DFT results

With DFT (r2SCAN), we obtain for RbLiCu2(SO4)2(OH)·H2O (space group Cm) a net spin moment of 0.05 μ_B/atom.
With DFT (r2SCAN), we obtain for ordered Hf0.5Zr0.5N (space group R-3m) a reflectance (λ = 450 nm) of 81 %, a reflectance (λ = 550 nm) of 91 %, a reflectance (λ = 633 nm) of 93 % and a reflectance (λ = 650 nm) of 94 %.
Calculations on MoNbCrO6 (space group C2/c) with r2SCAN+U yield a me* at 15° from the ab-plane normal of 1.3 m₀, a b-axis electron effective mass of 4.1 m₀ and an electron m* at 15° relative to the a axis of 5.7 m₀.
Calculations on SnZr3O4F6 (space group Fm-3m) with DFT (r2SCAN) yield an average volume per atom of 11.6 Å³/atom.
Calculations on PdIr3Ti4 (space group Pmma) with DFT (r2SCAN) yield a Ti 3d orbital occupancy per atom of 2.8, a titanium 3d band centre (filled states only, Fermi level at zero) of -2.59 eV, an Ir 5d orbital occupancy per atom of 8.0, an iridium 5d band centre (filled states only, Fermi level at zero) of -3.53 eV, a Pd 4d orbital occupancy per atom of 9.2 and a palladium 4d band centre (filled states only, Fermi level at zero) of -4.14 eV.
Calculations on Rb2PF6Cl (space group C2/m) with DFT (r2SCAN) yield an average volume per atom of 18.8 Å³/atom.
With r2SCAN shifted to the HSE06 gap, we obtain for AlNa3S3 (space group P2_1/c) a refractive index along the b axis at 589 nm of 1.96, a n (λ = 589 nm, E nearly ⊥ bc) of 1.97 and a refractive index at 589 nm at 9° to the c axis of 1.98.
Calculations on Ca3N (space group P6_3/mcm) with r2SCAN+rVV10 yield an EFG tensor eigenvalue Vzz for Ca of 5.16 ×10²¹ V/m², an electric field gradient asymmetry η at the calcium nucleus of 0.40, a modulus of the calcium nuclear quadrupole coupling e²Qq/h of 5.09 MHz, a position of the highest-frequency peak in the calcium NQR spectrum of 1.07 MHz, an EFG tensor eigenvalue Vzz for N of -2.62 ×10²¹ V/m² and an electric field gradient asymmetry η at the nitrogen nucleus of 0.00.
Calculations on Al2Cu3Sc (space group P6_3/mmc) with DFT (r2SCAN) yield a ρλ figure of merit along the worst transport axis of 50.6 ×10⁻¹⁶ Ω m².
With DFT (r2SCAN), we obtain for VTiB3 (space group Cmcm) a shortest B–B distance of 1.74 Å, a shortest V–B distance of 2.25 Å and a shortest Ti–B distance of 2.34 Å.
With r2SCAN+U, we obtain for FeBi2SrO6 (space group R3) a magnetisation μ0M of 0.32 T.
With r2SCAN+rVV10 shifted to the HSE06 gap, we obtain for C30H30N2O16Y2 (space group P-1) a static refractive index n(0) of 1.72, a high-frequency dielectric constant ε∞ of 2.95, an index of refraction n for 589 nm light of 1.76, an optical anisotropy Δn in the long-wavelength limit of 0.059, an optical anisotropy Δn (589 nm) of 0.067 and an Abbe number Vd of 24.
Calculations on SnGa3In12 (space group Pmmm) with DFT (r2SCAN) yield an average Bader volume of In of 25.1 Å3, an average Bader volume of Ga of 22.7 Å3 and an average Bader volume of Sn of 28.7 Å3.
Calculations on VS (space group P-6m2) with DFT (r2SCAN) yield a shear modulus of 122 GPa, a tensile modulus of 280 GPa, a Poisson ratio (ν) of 0.15, a density of 5.19 g cm⁻³, a bulk modulus −V(∂P/∂V) of 132 GPa and a universal anisotropy factor AU of 0.10. Experimentally, VS (hexagonal, P63/mmc) has a density of 4.89 g/cm³ (theoretical density).
Calculations on AlPtTh (space group P-62m) with DFT (r2SCAN) yield an interband ε2 at 0.5 eV of 49, an interband ε2 at 0.75 eV of 29, an interband ε2 at 1 eV of 31, an interband ε2 at 1.25 eV of 32, an interband ε2 at 1.5 eV of 34 and an interband ε2 at 2 eV of 23.
With r2SCAN+rVV10, we obtain for BiLa4TeSe2 (space group P2/m) a shortest La–Se distance of 3.06 Å, a shortest La–Bi distance of 3.25 Å and a shortest La–Te distance of 3.26 Å.
Calculations on Nb3B4 (space group Immm) with DFT (r2SCAN) yield an average interband ε₂ between 800 and 2500 nm of 33.
With DFT (r2SCAN), we obtain for ZnHgF5 (space group C2/c) a ρλ figure of merit along the worst transport axis of 83.0 ×10⁻¹⁶ Ω m².
With hybrid DFT (HSE06), we obtain for PdO2 (palladium dioxide) (space group R-3m) a theoretical energy band gap of 2.66 eV.
Calculations on ZnTi3N (space group Cmcm) with DFT (r2SCAN) yield a reflectance (λ = 450 nm) of 48 %, a reflectance (λ = 550 nm) of 50 %, a reflectance (λ = 633 nm) of 55 % and a reflectance (λ = 650 nm) of 55 %.
Calculations on La2InGa (space group Fm-3m) with DFT (r2SCAN) yield a CIELAB lightness L* of 83, a redness (a*) of -5, a CIELAB b* of 3 and a CIELAB chroma C* of 5.
Calculations on MgRh3Ge7 (space group R-3c) with DFT (r2SCAN) yield a reflectance (λ = 450 nm) of 51 %, a reflectance (λ = 550 nm) of 52 %, a reflectance (λ = 633 nm) of 54 % and a reflectance (λ = 650 nm) of 54 %.
Calculations on InZnMg2Ba (space group I4mm) with DFT (r2SCAN) yield an average Ba Bader charge of 1.19 e, an average Mg Bader charge of 1.21 e, an average Zn Bader charge of -1.68 e and an average In Bader charge of -1.94 e.
Calculations on SnAu6Li5 (space group Immm) with DFT (r2SCAN) yield an interband ε2 at 3 eV of 6.5 and an interband ε2 at 5 eV of 3.6.
Calculations on Pb2SrO2Se (space group P2_1/m) with DFT (r2SCAN) yield an energy spacing of the two uppermost valence bands of 0.00 eV.
With DFT (r2SCAN), we obtain for AuTi6As2 (space group P-62m) an average Bader volume of Ti of 12.2 Å3, an average Bader volume of Au of 26.8 Å3 and an average Bader volume of As of 24.4 Å3.
With r2SCAN+U shifted to the HSE06 gap, we obtain for FeBa2As2O6 (space group C2/m) a refractive index for 589 nm light polarised parallel to the c-axis of 1.90, a refractive index along the a axis at 589 nm of 1.98 and a refractive index along the b axis at 589 nm of 1.98.
Calculations on MoW3Na2K2O12 (space group Amm2) with r2SCAN+U yield a modulus of the sodium nuclear quadrupole coupling e²Qq/h of 0.241 MHz and a position of the highest-frequency peak in the sodium NQR spectrum of 0.123 MHz.
With r2SCAN+rVV10, we obtain for C12H24AgI3S6 (space group C2/m) a stiffness coefficient c44 of 7.0 GPa, a stiffness coefficient c55 of 5.1 GPa, a stiffness coefficient c66 of 7.2 GPa, a stiffness coefficient c15 of 3.0 GPa, a stiffness coefficient c25 of -1.0 GPa and a stiffness coefficient c35 of -1.2 GPa.
With DFT (r2SCAN), we obtain for Y2NbRu5B2 (space group P4/mbm) an EFG tensor eigenvalue Vzz for B of 0.09 ×10²¹ V/m², an electric field gradient asymmetry η at the boron nucleus of 0.50, a modulus of the boron nuclear quadrupole coupling e²Qq/h of 0.089 MHz and a position of the highest-frequency peak in the boron NQR spectrum of 0.046 MHz.
Calculations on Ga6Mg2La (space group Immm) with DFT (r2SCAN) yield an unscreened plasma energy of the conduction electrons of 3.67 eV, a minimum unscreened plasma energy over polarizations of 3.29 eV, a position of the lowest plasmon resonance of 13.10 eV, a solar absorptance of an opaque sample of 39 %, a daylight transmission at 10 nm thickness of 13 % and an energy width ΔE of the hyperbolic window of 0.00 eV.
Calculations on InZr2Sb2 (space group P4/mbm) with DFT (r2SCAN) yield an average interband ε₂ between 800 and 2500 nm of 24.